Calculations on Al8CoPtNi2 [C2/m, no. 12] with GGA-PBEsol (remark: doubtful: the cell and its end members may not have kept one structure) yield a mixing enthalpy with respect to Cmmm Al4PtNi and Cmmm Al4CoNi of 24.06 meV atom⁻¹.